DFT (r2SCAN) predicts that Ni substituting for Fe (8-fold site) in Fe5Si3 in P63/mcm (1 in 20) has a density of electronic states g(E) within roughly 0.4 eV on either side of the Fermi level of 0.669 states/eV per atom, an electron spin polarization in an energy window around EF of -59.05 %, a net spin magnetic moment per cell of 35.63 Bohr magnetons and a largest atomic spin magnetic moment of 2.291 Bohr magnetons.
DFT-PBEsol gives a neutral scandium-site vacancy in cubic Laves phase Al₂Sc (24-atom cell) a density of electronic states g(E) within roughly 0.4 eV on either side of the Fermi level of 0.501 states/eV per atom.
DFT (r2SCAN) predicts that a neutral P vacancy in a sheet of GeP (48-atom cell) (remark: doubtful: a missing or small moment may come from starting with too little spin, or none) has a WF of 5.25 eV.
DFT-PBEsol gives LaIrAl in Pnma a θD from elastic constants of 218.6 K.